a-GaZnO (Ga:Zn = 1:1), Zn atom (bonded to 5 O; to 4 O without the defect; 2.72 Å from the defect) at interstitial H (charge -1; as a hydroxyl; nearest metals Zn at 2.4 Å, Ga at 2.5 Å, Ga at 2.6 Å, Zn at 2.7 Å and Ga at 3.0 Å)
functional: LAK on r2SCAN geometries
remark: such values missed their lab check; a learned potential made the glass; metals trap two of the electrons; includes a lasting rearrangement of the glass; the sign means little, as η is near 1
C_Q (e²qQ/h) of ⁶⁷Zn: -7.6 MHz

alpha-Al2O3 (space group R-3c), N interstitial, M_tot = 2 μ_B at q = +1, M_tot = 1 μ_B at q = 0
functional: HSE06 + one-dimensional multiphonon theory
remark: the same atoms are lower as another defect; such values missed their lab check badly, and real capture can be far faster
direct multiphonon-emission cross section for valence-band hole capture at 300 K, q = 0: 1.5e-17 cm²
direct multiphonon-emission cross section for valence-band hole capture at 150 K, q = 0: 1.6e-17 cm²
direct multiphonon-emission cross section for valence-band hole capture at 450 K, q = 0: 1.7e-17 cm²
direct multiphonon hole capture coefficient at 300 K for the defect in charge state 0: 1.2e-10 cm³/s
thermal activation energy of σp near 300 K, hole capture by the defect in charge state 0: 0.00 eV

amorphous In-Ga oxide (In:Ga = 1:2), O atom (bonded to 2 In and 1 Ga; 2.94 Å from the defect) at an O vacancy (charge 0; the missing O was bonded to 1 In and 2 Ga; nearest metals Ga at 1.2 Å, In at 2.2 Å, Ga at 2.6 Å, Ga at 2.8 Å and Ga at 3.5 Å)
functional: DFT (r2SCAN)
remark: not checked against measurements; a learned potential made the glass; with the core hole its sign may differ
initial-state contribution to the O 1s binding energy shift from the average over O atoms in the defect-free film: -0.60 eV
initial-state oxygen 1s core-electron binding energy minus that of the same atom without the defect: 0.08 eV

the gas-phase dissociative electron attachment e⁻ + PdCl2(cod) → PdCl(cod)⁻ (rearranged) + Cl, cod: 1,5-cyclooctadiene
functional: r2SCAN-D4//ωB97X-D3(BJ)
remark: not checked against measurements
0 K thermochemical limit for the reaction: 1.30 eV

cleavage of the In–P bond by HF in water for the In(OH)2(H2O)-PH2 cluster model of InP, 1 further explicit water, [etchant] = 1 M, path with the metal binding the incoming group first
functional: ωB97M-V/SMD//B3LYP-D4
remark: this method missed its lab check; the metal has fewer neighbors than in many solids, so may react far more easily than its film; the metal may hold too few waters; ωB97M-V's barriers on metals are below measured ones
ΔG‡ at 25 °C (maximum rise in G from the reactants or any prior on- or off-path minimum): 95.7 kJ/mol
log10 of the reaction rate per bond in 1/s from the Eyring equation at 25 °C with 1 M etchant: -4.0

amorphous In-Ga oxide (In:Ga = 1:1), Ga atom (bonded to 5 O; 3.72 Å from the defect) at an O vacancy holding two H (charge +2; as one H on metal and a hydroxyl; the missing O was bonded to 2 In and 2 Ga; nearest metals Ga at 2.0 Å, In at 2.3 Å, Ga at 2.3 Å, In at 3.0 Å and In at 3.3 Å)
functional: HSE06 on r2SCAN geometries
remark: such values missed their lab check; a learned potential made the glass; the sign means little, as η is near 1
nuclear quadrupole coupling constant C_Q of ⁷¹Ga: -7.0 MHz

zircon (ZrSiO4), H interstitial, charge 0, spin 1/2, about C1 symmetry, nucleus: Zr with 8 O at 2.16 to 2.34 Å and 1 H at 2.53 Å, with the most spin
functional: PBEsol on HSE06 geometries
remark: hardly checked against measurements for such a metal; this charge is never the stable one; much of the isotropic part may be the PAW potential's error; the isotropic part is numerically unsure by about 3 MHz; the orbital term is left out, and may be large; the isotropic part lacks core polarization
isotropic hyperfine parameter a for zirconium-91: 93.6 MHz

a-HfO2 with Pt(111) top and bottom electrodes, Pt atom (bonded to 1 O at 2.02 Å and 9 Pt at 2.62 to 3.04 Å; bonded to the added O; 2.3 Å into the electrode from the electrode's outer plane) at interstitial O (2.9 Å into the electrode from the electrode's outer plane) in a stack
functional: PBEsol ΔSCF on r2SCAN geometries
remark: atoms' shifts narrowly missed their lab check; one small model of the interface; the stack has a lower, rebuilt form; includes a wider rearrangement of the stack
Pt 4f binding energy shift with respect to the average peak position within the electrode without the defect: 0.41 eV
Pt 4f core-level shift in the initial-state approximation, relative to the average for atoms inside the electrode in the absence of the defect: 0.25 eV
core-hole relaxation part of the Pt 4f chemical shift with respect to the average line inside the electrode in the pristine structure: 0.16 eV

MgO(111) with a bridging OH density of 13.1 nm⁻², those unreacted O-H bonds that were held in place (3 per cell) around the step O-H* + Hf(NMe2)4 → O-Hf(NMe2)3* + HNMe2, 0.9 nm² surface cell
functional: finite-field PBEsol
remark: not checked against measurements; each bond is taken as a local mode
total stretching-mode intensity IIR before the reaction step (surface-normal field): 7 km/mol

a-InZnO (In:Zn = 5:1), O atom (bonded to 3 In; 2.80 Å from the defect) at interstitial H (charge -1; as H on metal; nearest metals Zn at 1.8 Å, In at 2.0 Å, In at 3.3 Å, In at 3.3 Å and In at 3.4 Å)
functional: DFT (r2SCAN)
remark: such values missed their lab check; a learned potential made the glass; usually not the lowest form at this charge; the sign means little, as η is near 1
C_Q (e²qQ/h) of ¹⁷O: 4.45 MHz
η (EFG): 0.97

Si dangling bond bonded to two O atoms and one Si atom near the interface between SiO2 and Si(110), 1.4 Å into the amorphous SiO2 from interface 1, total charge 0, reaction: among the atoms of Si• + H2S, a step that breaks S-H and forms Si-H
functional: r2SCAN + harmonic transition-state theory
remark: one path at one site in one model; a more direct path may be much lower; the reactants have a lower arrangement; only H's modes are counted; no tunnelling; not checked against measurements
deuterium kinetic isotope effect (kH/kD) on the forward rate constant at 125 °C: 2.4
deuterium kinetic isotope effect (kH/kD) on the forward rate constant at 400 °C: 1.8

cleavage of the Sc–O bond by HCl in water for the Sc(OH)F(H2O)-OSc(OH)2(H2O) cluster model of Sc2O3, 3 extra explicit H2O, [etchant] = 1 M (pre-associated), not the lowest path found, metal first coordinates the incoming group
functional: r2SCAN-D4/SMD//B3LYP-D4
remark: this method missed its lab check; the metal has fewer neighbors than in many solids, so may react far more easily than its film; the metal may hold too few waters; ωB97M-V's barriers on metals are below measured ones; forms with a further bridge, which can be much lower, were left out
ΔG‡ at 25 °C (maximum rise in G from the reactants or any prior minimum): 49.1 kJ/mol

clean β-Si3N4(0001) surface, Sn atom (bonded to 4 N, and to N of the surface) of intact adsorbed Sn(NMe2)4, surface coverage 0.67 nm⁻²
functional: r2SCAN on r2SCAN+rVV10 geometries
remark: the surface is metastable, as it has a lower form
initial-state Bader charge of Sn (no core hole): 2.13 e

AlAs (space group F-43m), interstitial Cu at the Al core of the 90° Shockley partial, Burgers vector 1/6⟨112⟩, line along ⟨110⟩, glide plane (111), core structure: glide set, with the double-period reconstruction, one defect per 16.1 Å of line
functional: HSE06 on r2SCAN geometries
remark: the same calculation in r2SCAN missed its lab check in Si; includes the potential of a charged line, which depends on the cell
binding energy to the dislocation (positive = attractive) at a Fermi level 0.94 eV above the VBM: 0.92 eV
binding energy to the dislocation (positive = attractive) at a Fermi level 1.68 eV above the VBM: 0.92 eV

amorphous phase of In-Ga-Zn-O with 2:1:3 cation stoichiometry, Zn atom (bonded to 4 O; 2.85 Å from the defect) at an O vacancy holding two H (charge 0; as two H on metals; the missing O was bonded to 4 In; nearest metals In at 2.2 Å, In at 2.3 Å, In at 2.4 Å, In at 2.8 Å and Zn at 3.0 Å)
functional: DFT (r2SCAN)
remark: not checked against measurements; a learned potential made the glass; with the core hole its sign may differ
initial-state contribution to the Zn 1s binding energy shift from the average over Zn atoms in the defect-free film: -0.15 eV
initial-state zinc 1s core-electron binding energy minus that of the same atom without the defect: -0.09 eV

a-InZnO (In:Zn = 2:1), nearest metal to an H on metal at interstitial H (charge -1)
functional: DFT (r2SCAN)
remark: such values missed their lab check, which had only other elements; a learned potential made the glass; some sites aren't minima in HSE06; some sites include a lasting rearrangement of the glass; most sites probably have a lower form
mean magnitude of the ¹¹⁵In quadrupolar coupling constant C_Q over 17 sites where that atom is In: 249 MHz
min. absolute ¹¹⁵In QCC (C_Q, 17 In sites): 153 MHz
largest ¹¹⁵In NMR quadrupolar coupling magnitude C_Q among 17 sites where the atom in question is indium: 399 MHz
1σ dispersion in the magnitude of C_Q (e²qQ/h) for ¹¹⁵In over 17 indium sites: 74 MHz
mean magnitude of the nuclear quadrupole coupling constant C_Q of ¹¹⁵In over the 3 sites bonded to 4 O and 1 H: 271 MHz
mean magnitude of the nuclear quadrupole coupling constant C_Q of ¹¹⁵In over the 14 sites bonded to 5 O and 1 H: 244 MHz

clean m-HfO2(-111), F atom (bonded to B) of intact adsorbed BF3, surface coverage 0.76 nm⁻²
functional: r2SCAN ΔSCF on r2SCAN+rVV10 geometries
remark: its lab check passed, but had no case like this
binding energy Eb of the fluorine 1s level with respect to the vacuum level of the surface without adsorbates (calibrated to one measured line): 691.29 eV

a 2-atom Ni cluster on TiN(111), with a full layer of F in the places of the next N, lowest form found, unreacted with the surface
functional: RPBE
remark: the same calculation in r2SCAN+rVV10 missed its lab check; rests on an intact structure that is metastable against reacting with the surface; an idealized termination
binding energy per atom relative to isolated adatoms (positive = bound): 0.49 eV
adatom detachment energy (one atom, final state an isolated adatom): 0.97 eV
E_form per atom (vs. bulk metal): 2.83 eV
E_bind per atom, free-atom reference (positive = stable): 1.30 eV

SiH3N(CH3)2 adsorbed on Si-terminated tetragonal WSi2(112) precovered with 4.0 N(CH3)2 per nm², supercell area of 1.24 nm²
functional: RPBE//rev-vdW-DF2
remark: the same calculation in rev-vdW-DF2 missed its lab check on clean surfaces
Ead (negative = bound): 0.26 eV

V_O near the a-SiO2/β-Ga2O3(-201) interface, 1.7 Å from interface 2 on the β-Ga2O3 side, 3-fold Ga-coordinated site
functional: hybrid DFT (HSE06)
remark: one site in one model
total spin magnetic moment (q = 0): 0.00 Bohr magnetons
closest Ga–Ga distance across the vacancy at charge 0: 2.56 Å

clean Al(111) surface, Cl atom (bonded to Al of the surface) of reacted SiHCl3 (split into Cl2HSi (on Al) and Cl (on Al)), surface coverage 0.91 nm⁻²
functional: RPBE ΔSCF on r2SCAN+rVV10 geometries
remark: its lab check passed, but had no case like this; other products may be lower
Cl 2p3/2 binding energy (referenced to the Fermi level, calibrated to one measured line): 198.18 eV

perovskite BaZrO3 with 1 Ba replaced by Na and 1 O by F in a supercell of 8 formula units, lowest-energy ordering among those sampled, stress-free, SG Amm2, pseudocubic lattice parameters ordered a ≤ b ≤ c
functional: r2SCAN+rVV10
remark: not checked against measurements; includes local shifts around the defects
site-averaged Zr polar displacement δa: 0.005 Å
average polar displacement of Zr along b: 0.005 Å
mean polar displacement Δ_Zr along c: 0.000 Å
formal-charge ionic polarization: 0.5 μC/cm²

amorphous phase of In-Ga-Zn-O with 4:1:1 cation stoichiometry, In atom (neighbours O at 2.07, 2.08, 2.17, 2.17 and 2.44 Å; nearest metal Ga at 3.00 Å), defect-free, melt-quenched sample 6
functional: DFT (r2SCAN)
remark: not checked against measurements; a learned potential made the glass
initial-state contribution to the In 1s binding energy shift from the average over In atoms in the defect-free film: 0.37 eV

Co (space group Fm-3m), Mn-F pair (Mn on Co's site and F off-centre on a vacant Co site), 108-site supercell, 4.25 Å apart, on lattice sites 3.51 Å apart, sharing no host neighbours, F beside 4 Co
functional: DFT (r2SCAN)
shortest fluorine-cobalt distance: 2.09 Å
displacement of F from the ideal lattice site: 0.74 Å

Nb2N (space group P-31m), Rh migration by the vacancy mechanism, on Nb's site, paired with a vacancy of Nb
functional: RPBE on r2SCAN geometries
remark: not checked against measurements
solute–vacancy binding energy (positive = attractive): 0.47 eV

bare θ-TaN(0001), ending in Ta, ordered monolayer of the carboxylic acid C7H6O2 (R-COOH → RCOO* + ½ H2, R = phenyl), packing density 3.36 molecules/nm², 1 per supercell
functional: rev-vdW-DF2
remark: a carboxylate has bent over, and binds through its carbon too
average number of bonds between adsorbate and surface, Nb: 9 per molecule
mean bond length between adsorbate O and surface Ta: 2.27 Å
mean bond length between adsorbate C and surface Ta: 2.48 Å

clean GaN(10-10), band of the O-H stretch of weakly hydrogen-bonded OH bonded to Ga (one mode per cell) at the reacting site after the step H2O(g) → OH* + H* (at two bonded surface atoms (bare Ga and bare N)), 1.3 nm² surface cell
functional: rev-vdW-DF2
remark: the product may have lower forms
mean bond distance of the stretching bonds: 0.977 Å

a-InGaO (In:Ga = 1:5), In atom (bonded to 6 O; to 5 O without the defect; 3.66 Å from the defect) at an O vacancy (charge +2; the missing O was bonded to 3 Ga; nearest metals Ga at 1.8 Å, Ga at 1.9 Å, Ga at 3.3 Å, Ga at 3.5 Å and Ga at 3.6 Å)
functional: HSE06 on r2SCAN geometries
remark: such values missed their lab check, which had only other elements; a learned potential made the glass; includes a lasting rearrangement of the glass
¹¹⁵In quadrupolar coupling constant C_Q: 169 MHz

wurtzite ZnO, pair made of Cu incorporated on the Zn sublattice and N incorporated on the O sublattice, charge -1, spin 1/2, about C3v symmetry, nucleus: O with 4 Zn at 1.95 to 2.03 Å, 4.91 Å from the atom with the most spin, mean of 3 alike
functional: hybrid DFT (HSE06)
p contribution to the site's PAW-sphere spin magnetisation: 0.004 electrons

single rhodium atom substituted into the tungsten lattice 2.2 Å beneath the (110) face
functional: rev-vdW-DF2
Δz of Rh from the topmost clean-surface atoms (positive outward): -2.26 Å
distance of Rh from the ideal lattice position: 0.10 Å
Rh–W nearest-neighbour distance: 2.71 Å
net Bader charge of Rh: -0.74 e
maximal displacement magnitude among host atoms: 0.07 Å

hexagonal GeO2, pair made of F incorporated on the O sublattice and an O vacancy, charge +1, atom: O with 3 Ge at 1.85 to 2.04 Å, 2.0 Å from the defect
functional: r2SCAN ΔSCF
remark: such values missed their lab check
O 1s core-level binding energy shift from the defect-free crystal: 1.78 eV
O 1s initial-state CLS vs. defect-free bulk: 2.16 eV
final-state relaxation contribution to the O 1s BE shift from the perfect-lattice value: -0.38 eV

yttrium aluminum garnet (Y3Al5O12), Ga incorporated on the Y sublattice
functional: DD-RSH-CAM
remark: this charge state isn't settled
shortest Ga–O bond length, q = +3: 1.90 Å
magnitude of the Ga displacement from its lattice site for defect charge +3: 0.74 Å